Calculated properties

Within GGA-PBEsol, Zn at the Σ9 (221)[1-10] symmetric tilt grain boundary in fcc Cu (1.3 solute atoms per nm²) (remark: the same calculation in r2SCAN missed its lab check) is found to have a lowest segregation energy E_seg,min with respect to the most stable solute site in bulk Cu (negative if bound) of -0.06 eV.